DFT results

r2SCAN+rVV10 run on Ge(100)(2×1) with two H atoms per dimer (one on each Ge), etch step (*Ge)2GeF2 + HF(g) + H2O(g) → (*Ge)GeF3 + *GeH + H2O(g) (HF breaking the Ge-Ge back bond, with H2O as the proton's relay; once the site has reacted with 1 HF), 1.28 nm² supercell finished: equilibrium length of the product's new Ge-F bond = 1.75 Å, equilibrium length of the product's new Ge-H bond = 1.55 Å
r2SCAN+rVV10 run on Si0.5Ge0.5(100)-(2×1), with one H on each dimer atom, etch step (*Si)2GeF2 + HF(g) + H2O(g) → (*Si)GeF3 + *SiH + H2O(g) (HF breaking the Ge-Si back bond, with H2O as the proton's relay; once the site has reacted with 1 HF), at a site where one Ge atom starts bonded to F at 1.74, F at 1.76, Si at 2.39, Si at 2.39 Å, 1.22 nm² cell (remark: one random arrangement of the alloy) finished: d_Ge-F (new bond, product) = 1.75 Å, d_Si-H (new bond, product) = 1.48 Å